{"formula": "Kr", "sg": "Fm-3m, no. 225", "case": "under 8 GPa pressure", "xc": "HSE06+D3", "lattice constant a [Å]": 4.879, "density [g/cm³]": 4.792, "mean distance to the nearest neighbour [Å]": 3.450, "shortest distance from Kr to another atom [Å]": 3.450, "lab value": "Kr (solid, Fm-3m) at ambient pressure: density 2.801 g/cm³ (solid at melting point)"}
{"formula": "Sn2As2Te5", "sg": "P-3m1, no. 164", "case": "biaxially strained by -0.5% in the (0001) plane", "xc": "r2SCAN+rVV10", "lattice constant a [Å]": 4.212, "lattice constant c [Å]": 17.35, "density [g/cm³]": 6.385, "mean distance to the nearest neighbour [Å]": 2.975, "shortest distance from As to its first shell of neighbours [Å]": 2.846, "longest distance from As to its first shell of neighbours [Å]": 3.039}
{"formula": "Na2ZrSeO6", "sg": "R-3, no. 148", "case": "biaxially strained by +2% in the (0001) plane", "xc": "DFT-HSE06", "lattice constant a [Å]": 5.479, "lattice constant c [Å]": 13.01, "density [g/cm³]": 4.599, "mean distance to the nearest neighbour [Å]": 1.959, "shortest distance from Zr to its first shell of neighbours [Å]": 2.079, "longest distance from Zr to its first shell of neighbours [Å]": 2.079}
{"formula": "RhCo6Pt", "sg": "P-6m2", "xc": "DFT-r2SCAN", "lattice constant a [Å]": 5.169, "lattice constant c [Å]": 4.088, "density [g/cm³]": 11.44, "mean distance to the nearest neighbour [Å]": 2.488}
{"formula": "PtNi7", "sg": "P-6m2, no. 187", "case": "ε_[11-20] = +1%, uniaxial", "xc": "DFT-PBEsol", "lattice constant a [Å]": 5.002, "lattice constant c [Å]": 4.084, "density [g/cm³]": 11.29, "mean distance to the nearest neighbour [Å]": 2.474, "shortest distance from Pt to its first shell of neighbours [Å]": 2.500, "longest distance from Pt to its first shell of neighbours [Å]": 2.527}
{"formula": "Sc2Se2Te", "sg": "Immm, no. 71", "xc": "DFT-HSE06", "lattice constant a [Å]": 3.970, "lattice constant b [Å]": 5.366, "lattice constant c [Å]": 12.66, "density [g/cm³]": 4.622, "mean distance to the nearest neighbour [Å]": 2.733, "shortest distance from Te to its first shell of neighbours [Å]": 2.904}
{"formula": "Rb2AgBiBr6", "sg": "Fm-3m", "case": "-1% uniaxial strain along [111]", "xc": "DFT-r2SCAN", "lattice constant a [Å]": 11.27, "density [g/cm³]": 4.489, "mean distance to the nearest neighbour [Å]": 3.029, "shortest distance from Ag to its first shell of neighbours [Å]": 2.789, "longest distance from Ag to its first shell of neighbours [Å]": 2.789, "mean transverse strain [%]": 0.383}
{"formula": "Mg3Pt3Zn2", "sg": "Immm", "case": "+1% biaxial strain in the (001) plane", "xc": "DFT-r2SCAN", "lattice constant a [Å]": 3.669, "lattice constant b [Å]": 4.100, "lattice constant c [Å]": 16.28, "density [g/cm³]": 10.70, "mean distance to the nearest neighbour [Å]": 2.688, "shortest distance from Mg to its first shell of neighbours [Å]": 2.729}